Simulation summary

- Ru8Ga4Sn9 in C2/c, no. 15: HSE06 calculated smallest direct gap 0.32 eV
- YZr3Ni5Sb5 in P1, no. 1: HSE06 calculated smallest direct gap 1.21 eV, calculated electronic band gap E_g with SOC included 0.68 eV
- BiVO4 in Pbcn, no. 60: r2SCAN+U calculated smallest direct gap 2.89 eV
- chalcopyrite-type NaPN2: HSE06 calculated smallest direct gap 6.36 eV
- Mg2PdH4 in C2/c, no. 15: r2SCAN calculated smallest direct gap 2.39 eV
- InO in I4/mmm, no. 139: HSE06 calculated smallest direct gap 1.64 eV, calculated electronic band gap E_g with SOC included 1.64 eV
- SiSe2 in P-3m1: HSE06+D3 calculated smallest direct gap 1.90 eV, ρ_calc 5.11 g/cc, E_compound − E_competing phases 53 meV/atom [experimental value: SiSe2 (phase not stated): density 3.665 g/cm³]
- AlAsO4 in I41md: HSE06 calculated smallest direct gap 2.90 eV